Simulation summary

According to DFT (r2SCAN), Sc2Zr3N4 in P-3m1 has an E$_{surf}$ for the lowest-energy termination of the most easily formed face of 1.45 J m-2 and a Φ (lowest-energy face, lowest-energy termination) of 2.74 eV.